## post-perovskite MgGeO3, point defect Ir(Mg), 1/6 substitution
PBEsol+SOC results
net spin moment of the cell: 0.941 μB
largest spin moment on one atom: 0.642 μB
largest orbital moment on one atom, in size: 0.340 μB

## Mg5ZnO6 (space group P4/mmm, tetragonal), point defect Au(Zn), 1/4 substitution
r2SCAN meta-GGA results
remark: doubtful
net spin moment of the cell: 0.375 μB
largest spin moment on one atom: 0.170 μB